InGaPAs in R3m, +1.5% biaxial strain parallel to (0001) by PBE0@PBE (remark: doubtful: a single step from semilocal orbitals may not be sound here) -> calculated smallest direct gap 0.744 eV
Cs₂AuSbCl₆ in P4/mmm by PBE+D3(BJ) (remark: doubtful) -> density of states at the Fermi level 0.172 states/eV per atom
ZrWSe4 in P2/m by rev-vdW-DF2 -> density 7.387 g/cm³, mean distance to the nearest neighbour 2.598 Å, lattice constant a 6.095 Å, lattice constant b 3.518 Å, lattice constant c 6.196 Å, β of the conventional cell 90.01 °
ScCoO3 in P63/mmc, at 3 GPa by DFT-PBEsol -> volume 10.3 Å³ per atom
RbCuTiN₂ in P4̄m2, +3% uniaxial strain parallel to [100] by GW (G0W0 from PBE) -> calculated smallest direct gap 1.244 eV
AlB2-type TiB2 in P6/mmm by PET-OMAD-S (machine-learned potential) -> formation energy -1.13 eV per atom [expt.: formation enthalpy = -77.4 kcal/mol, or -1.12 eV/atom (298 K, oxygen bomb calorimetry)]
In₂Ge₂O₅ in P3̄m1, at the lattice parameters of Lu₂Ge₂O₅ by rev-vdW-DF2 -> calculated band gap 0.29 eV
Li₂CaTa₂O₇ in I4/mmm by DFT-PBEsol -> calculated band gap 2.08 eV
NiCd in P6̄m2 by DFT-PBE (remark: doubtful) -> mean Fermi velocity 4.315 10⁵ m/s
NaCaLaCl6 in P312 by DFT-PBE -> volume 29.5 Å³ per atom
Fe₃Pt₂Mn₃ in P4̄m2 by DFT-PBE (remark: not the ground state) -> net magnetic moment 2.36 μB per atom
HfZrGe₂S₈ in P2 by MACE-MPA-0 (machine-learned potential) -> formation energy -0.76 eV per atom